Calculated properties

monoclinic AgNiO2 [C2/m, monoclinic], (100) slab, 15.6 Å thin film
functional: r2SCAN+rVV10
CBM depth below vacuum: 5.26 eV

Ta3RhCo8 [P2/m]
functional: r²SCAN
density of states within about 0.4 eV of the Fermi energy: 0.799 states/eV per atom

cubic IrPt3 [Pm-3m, cubic], (311) slab, 11.7 Å thin film
functional: r2SCAN+D3(BJ)
density of states within about 0.2 eV of the Fermi energy: 1.337 states/eV per atom

SrCaPt2Al6 [Amm2]
functional: PET-OMAD-S (machine-learned potential)
volume: 19.9 Å³/atom

rhombohedral ScZrP2 [R-3m, rhombohedral], (11-20) slab, 9.2 Å thin film
functional: HSE06
remark: doubtful: it includes the strain energy of another functional's geometry
γ_surf: 1.63 J/m^2

orthorhombic Fe4Co3PtNi2 [Amm2, orthorhombic], (010) slab, 7.2 Å thin film
functional: PBEsol
magnetization M: 1.80 μB/atom

SrMnZrN3, slab model of the (110) surface, ~9 Å thick, indexed on the ordered crystal's axes, outermost Sr replaced by Pb
functional: HISS
remark: doubtful
CBM depth below vacuum: 2.47 eV

monoclinic AlNbO4, Hf incorporated on the Al sublattice, on 1 of 6 sublattice sites
functional: PBEsol+DMFT
long-time d-shell moment in the paramagnet (maximum over sites): 0.743 Bohr magnetons
largest instantaneous d-electron local moment: 1.510 Bohr magnetons

monoclinic Ga7P3As2Sb2 [Cm, monoclinic], C incorporated on the P sublattice (site 1 of 3), on 1 of 9 sublattice sites
functional: r²SCAN
cell parameter a: 6.900 Å
length of lattice vector b: 3.979 Å
c: 23.29 Å
mean dopant-site bond length (CN = 4): 2.064 Å
relative variation of the volume per atom: -2.550 %

tetragonal Hf4IrAs [P4/mcc, tetragonal], (101) slab, 6.3 Å thin film
functional: r²SCAN
remark: doubtful: the differences between the cells may be largely numerical noise or rounding
electron work function: 3.78 eV

HgTl, (110) film, about 11 Å thick
functional: HSE03
remark: doubtful
electron work function: 3.77 eV

hexagonal CeAgPb [P63mc, hexagonal], (10-10) slab, 4.2 Å thin film
functional: PBEsol
γ_surf: 1.12 J/m^2